{"formula": "hexagonal Au1 Sn1 Y1", "sg": "P6₃mc, no. 186", "xc": "r2SCAN + SOC", "remark": "The undoped crystal's own electrons and holes change the coefficient by 10 μV/K or more up to 10²⁰ per cm³ at 300 K, up to 10²⁰ at 600 K and up to 10²⁰ at 900 K, and the second set's often at heavier doping and lower temperature too. Those values, of which some even have their sign reversed, hang on the overlap, and on giving electrons and holes the same relaxation time. r2SCAN can close a real gap. HSE06 gives these bands no gap", "thermopower of the undoped material at 300 K assuming DOS-proportional scattering [uV/K]": 99, "thermopower of the undoped material at 600 K assuming DOS-proportional scattering [uV/K]": 93, "thermopower of the undoped material at 900 K assuming DOS-proportional scattering [uV/K]": 66}
{"formula": "rhombohedral Sb2 Si1 Te4", "sg": "R3̄m, no. 166", "xc": "r2SCAN + SOC", "remark": "The undoped crystal's own electrons and holes change the coefficient by 10 μV/K or more up to 10¹⁸ per cm³ at 300 K, up to 10¹⁹ at 600 K and up to 10²⁰ at 900 K, and the second set's often at heavier doping and lower temperature too. Those values hang on the gap, and on giving electrons and holes the same relaxation time. r2SCAN usually makes a gap too narrow. HSE06 gives these bands a gap of 0.13 eV", "thermopower of the undoped material at 300 K assuming DOS-proportional scattering [uV/K]": 41, "thermopower of the undoped material at 600 K assuming DOS-proportional scattering [uV/K]": 21, "thermopower of the undoped material at 900 K assuming DOS-proportional scattering [uV/K]": 11}
{"formula": "rhombohedral Al6 Ge5", "sg": "R3̄c, no. 167", "xc": "r2SCAN + SOC", "remark": "The undoped crystal's own electrons and holes change the coefficient by 10 μV/K or more up to 10¹⁸ per cm³ at 600 K and up to 10¹⁹ at 900 K, and the second set's often at heavier doping and lower temperature too. Those values, of which some even have their sign reversed, hang on the gap, and on giving electrons and holes the same relaxation time. r2SCAN usually makes a gap too narrow. HSE06 gives these bands a gap of 0.78 eV", "thermopower of the undoped material at 300 K assuming DOS-proportional scattering [uV/K]": 466, "thermopower of the undoped material at 600 K assuming DOS-proportional scattering [uV/K]": 239, "thermopower of the undoped material at 900 K assuming DOS-proportional scattering [uV/K]": 140}
{"formula": "TlLuS2", "sg": "R-3m", "xc": "HSE06 + SOC", "thermopower of the undoped material at 900 K assuming DOS-proportional scattering [uV/K]": 821}
{"formula": "tetragonal Bi2 O4 Pd1", "sg": "P4/ncc, no. 130", "xc": "HSE06 + SOC", "thermopower of the undoped material at 900 K assuming DOS-proportional scattering [uV/K]": -411}
{"formula": "orthorhombic La2 Mg1 S5 Zn1", "sg": "Cmc2₁, no. 36", "xc": "r2SCAN + SOC", "thermopower of the undoped material at 900 K assuming DOS-proportional scattering [uV/K]": -638}
{"formula": "tetragonal Al1 Cu2 In1 Te4", "sg": "I4̄2m, no. 121", "xc": "HSE06 + SOC", "thermopower of the undoped material at 600 K assuming DOS-proportional scattering [uV/K]": -609, "thermopower of the undoped material at 900 K assuming DOS-proportional scattering [uV/K]": -416}
{"formula": "wurtzite-stannite Cu₂HgSiS₄", "xc": "HSE06 + SOC", "thermopower of the undoped material at 900 K assuming DOS-proportional scattering [uV/K]": -908}
{"formula": "rhombohedral In1 S2 Sc1", "sg": "R3̄m, no. 166", "xc": "HSE06 + SOC", "thermopower of the undoped material at 600 K assuming DOS-proportional scattering [uV/K]": 657, "thermopower of the undoped material at 900 K assuming DOS-proportional scattering [uV/K]": 450}
{"formula": "rhombohedral Al8 C3 N4", "sg": "R3̄m, no. 166", "xc": "r2SCAN + SOC", "remark": "The undoped crystal's own electrons and holes change the coefficient by 10 μV/K or more up to 10²¹ per cm³ at 300 K, up to 10²¹ at 600 K and up to 10²¹ at 900 K, and the second set's often at heavier doping and lower temperature too. Those values, of which some even have their sign reversed, hang on the overlap, and on giving electrons and holes the same relaxation time. r2SCAN can close a real gap. HSE06 gives these bands no gap", "thermopower of the undoped material at 300 K assuming DOS-proportional scattering [uV/K]": 0, "thermopower of the undoped material at 600 K assuming DOS-proportional scattering [uV/K]": -12, "thermopower of the undoped material at 900 K assuming DOS-proportional scattering [uV/K]": -34}
{"formula": "tetragonal As4 Be1 Si2 Zn1", "sg": "I4̄, no. 82", "xc": "r2SCAN + SOC", "thermopower of the undoped material at 900 K assuming DOS-proportional scattering [uV/K]": 43}
{"formula": "rhombohedral Bi2 Ge1 Se4", "sg": "R3m, no. 160", "xc": "HSE06 + SOC", "thermopower of the undoped material at 300 K assuming DOS-proportional scattering [uV/K]": 67, "thermopower of the undoped material at 600 K assuming DOS-proportional scattering [uV/K]": -17, "thermopower of the undoped material at 900 K assuming DOS-proportional scattering [uV/K]": -49}
{"formula": "Cu2ZnGeTe2S2", "sg": "C2", "xc": "r2SCAN + SOC", "remark": "The undoped crystal's own electrons and holes change the coefficient by 10 μV/K or more up to 10¹⁹ per cm³ at 600 K and up to 10²⁰ at 900 K, and the second set's often at heavier doping and lower temperature too. Those values, of which some even have their sign reversed, hang on the gap, and on giving electrons and holes the same relaxation time. r2SCAN usually makes a gap too narrow. HSE06 gives these bands a gap of 0.93 eV", "thermopower of the undoped material at 300 K assuming DOS-proportional scattering [uV/K]": -534, "thermopower of the undoped material at 600 K assuming DOS-proportional scattering [uV/K]": -275, "thermopower of the undoped material at 900 K assuming DOS-proportional scattering [uV/K]": -197}
{"formula": "tetragonal Ag2 B1 In1 Se4", "sg": "I4̄, no. 82", "xc": "HSE06 + SOC", "thermopower of the undoped material at 900 K assuming DOS-proportional scattering [uV/K]": -790}
{"formula": "orthorhombic Cu1 In1 S1 Se2 Zr1", "sg": "Cmcm, no. 63", "xc": "r2SCAN + SOC", "remark": "The undoped crystal's own electrons and holes change the coefficient by 10 μV/K or more up to 10¹⁸ per cm³ at 600 K and up to 10¹⁹ at 900 K, and the second set's often at heavier doping and lower temperature too. Those values hang on the gap, and on giving electrons and holes the same relaxation time. r2SCAN usually makes a gap too narrow. HSE06 gives these bands a gap of 0.79 eV", "thermopower of the undoped material at 300 K assuming DOS-proportional scattering [uV/K]": 592, "thermopower of the undoped material at 600 K assuming DOS-proportional scattering [uV/K]": 299, "thermopower of the undoped material at 900 K assuming DOS-proportional scattering [uV/K]": 174}
{"formula": "half-Heusler HoNiSb", "xc": "r2SCAN + SOC", "remark": "The undoped crystal's own electrons and holes change the coefficient by 10 μV/K or more up to 10¹⁹ per cm³ at 600 K and up to 10²⁰ at 900 K, and the second set's often at heavier doping and lower temperature too. Those values hang on the gap, and on giving electrons and holes the same relaxation time. In the DFT code and without spin-orbit coupling, HSE06 gives these bands a gap of 0.44 eV", "thermopower of the undoped material at 300 K assuming DOS-proportional scattering [uV/K]": 559, "thermopower of the undoped material at 600 K assuming DOS-proportional scattering [uV/K]": 273, "thermopower of the undoped material at 900 K assuming DOS-proportional scattering [uV/K]": 172}
{"formula": "Ca2In2S5", "sg": "P-3m1", "xc": "r2SCAN + SOC", "remark": "The undoped crystal's own electrons and holes change the coefficient by 10 μV/K or more up to 10¹⁸ per cm³ at 900 K, and the second set's often at heavier doping and lower temperature too. Those values hang on the gap, and on giving electrons and holes the same relaxation time. r2SCAN usually makes a gap too narrow. HSE06 gives these bands a gap of 1.64 eV", "thermopower of the undoped material at 600 K assuming DOS-proportional scattering [uV/K]": -931, "thermopower of the undoped material at 900 K assuming DOS-proportional scattering [uV/K]": -631}
{"formula": "rhombohedral Cu1 Sc1 Te2", "sg": "R3m, no. 160", "xc": "r2SCAN + SOC", "remark": "The undoped crystal's own electrons and holes change the coefficient by 10 μV/K or more up to 10¹⁹ per cm³ at 300 K, up to 10²⁰ at 600 K and up to 10²⁰ at 900 K, and the second set's often at heavier doping and lower temperature too. Those values, of which some even have their sign reversed, hang on the overlap, and on giving electrons and holes the same relaxation time. r2SCAN can close a real gap. HSE06 gives these bands a gap of 0.40 eV", "thermopower of the undoped material at 300 K assuming DOS-proportional scattering [uV/K]": 56, "thermopower of the undoped material at 600 K assuming DOS-proportional scattering [uV/K]": 65, "thermopower of the undoped material at 900 K assuming DOS-proportional scattering [uV/K]": 65}
{"formula": "monoclinic Ga2 Se5", "sg": "C2/m, no. 12", "xc": "r2SCAN + SOC", "thermopower of the undoped material at 900 K assuming DOS-proportional scattering [uV/K]": -695}
{"formula": "tetragonal Ge2 Ir2 Sr1", "sg": "I4/mmm, no. 139", "xc": "HSE06 + SOC", "thermopower of the undoped material at 300 K assuming DOS-proportional scattering [uV/K]": 0, "thermopower of the undoped material at 600 K assuming DOS-proportional scattering [uV/K]": 0, "thermopower of the undoped material at 900 K assuming DOS-proportional scattering [uV/K]": -1}
{"formula": "InSbSe", "sg": "Cm", "xc": "r2SCAN + SOC", "thermopower of the undoped material at 600 K assuming DOS-proportional scattering [uV/K]": -930, "thermopower of the undoped material at 900 K assuming DOS-proportional scattering [uV/K]": -627}
{"formula": "orthorhombic Pt1 S5 Ta1", "sg": "Cmcm, no. 63", "xc": "r2SCAN + SOC", "remark": "The undoped crystal's own electrons and holes change the coefficient by 10 μV/K or more up to 10²⁰ per cm³ at 300 K, up to 10²¹ at 600 K and up to 10²¹ at 900 K, and the second set's often at heavier doping and lower temperature too. Those values hang on the overlap, and on giving electrons and holes the same relaxation time. r2SCAN can close a real gap. HSE06 gives these bands no gap", "thermopower of the undoped material at 300 K assuming DOS-proportional scattering [uV/K]": -24, "thermopower of the undoped material at 600 K assuming DOS-proportional scattering [uV/K]": -37, "thermopower of the undoped material at 900 K assuming DOS-proportional scattering [uV/K]": -38}
{"formula": "monoclinic Ag2 Cd1 S1 Si1 Te3", "sg": "Cm, no. 8", "xc": "r2SCAN + SOC", "remark": "The undoped crystal's own electrons and holes change the coefficient by 10 μV/K or more up to 10¹⁹ per cm³ at 900 K, and the second set's often at heavier doping and lower temperature too. Those values hang on the gap, and on giving electrons and holes the same relaxation time. r2SCAN usually makes a gap too narrow. HSE06 gives these bands a gap of 1.13 eV", "thermopower of the undoped material at 600 K assuming DOS-proportional scattering [uV/K]": -580, "thermopower of the undoped material at 900 K assuming DOS-proportional scattering [uV/K]": -382}
{"formula": "monoclinic Ge1 O6 Pd2", "sg": "C2/m, no. 12", "xc": "r2SCAN + SOC", "thermopower of the undoped material at 900 K assuming DOS-proportional scattering [uV/K]": -809}